VCrFeAl (F-43m, No. 216) by DFT-r2SCAN -> theoretical band gap of the insulating spin channel 0.40 eV
Mg3Cr3O8 (R-3m, No. 166) by r2SCAN+U -> theoretical band gap of the insulating spin channel 4.50 eV
rhombohedral chromium sesquiselenide by DFT-r2SCAN -> theoretical band gap of the insulating spin channel 1.31 eV
LaMnO3 (lanthanum manganese oxide) (C2/c, No. 15) by r2SCAN+U -> theoretical band gap of the insulating spin channel 4.27 eV
CrP4O12 (C2/c, No. 15) by r2SCAN+U -> theoretical band gap of the insulating spin channel 3.61 eV
CuCr4TiSe8 (F-43m, No. 216) by DFT-r2SCAN -> theoretical band gap of the insulating spin channel 1.60 eV
Na2SrGdF8 (I-4m2) by DFT-r2SCAN -> theoretical band gap of the insulating spin channel 5.70 eV
Li2Ba2PtO6 (R-3m, No. 166) by DFT-r2SCAN -> theoretical band gap of the insulating spin channel 3.14 eV
KLiUSe3 (P21/m) by r2SCAN+rVV10 -> theoretical band gap of the insulating spin channel 2.61 eV
NiAmAtO6 (P312, No. 149) by r2SCAN+U -> theoretical band gap of the insulating spin channel 2.60 eV
Ca2ScTcO6 (P21/c, No. 14) by DFT-r2SCAN -> theoretical band gap of the insulating spin channel 2.63 eV
La3Fe2O10 (C2/m, No. 12) by r2SCAN+U -> theoretical band gap of the insulating spin channel 1.54 eV
TlV2Cl6 (C2/m, No. 12) by r2SCAN+U+rVV10 -> theoretical band gap of the insulating spin channel 4.18 eV
CrRh2O6 (P-31m, No. 162) by DFT-r2SCAN -> theoretical band gap of the insulating spin channel 1.36 eV
Ba2SrNbO6 (C2/m) by DFT-r2SCAN -> theoretical band gap of the insulating spin channel 4.34 eV
Rb2PuBr4 (C2/m, No. 12) by r2SCAN+rVV10 -> theoretical band gap of the insulating spin channel 4.91 eV